At the r2SCAN on an unrelaxed geometry taken from a crystal level, gaseous V(C13H19)2 (C13H19 has SMILES C=C(C)[CH-]C1=CCC2CC1C2(C)C) (corresponding to the crystal of space group P212121 with a primitive cell of 8 formula units) shows an energy gap E(S = 3/2) − E(S = 1/2) of 91 kJ/mol.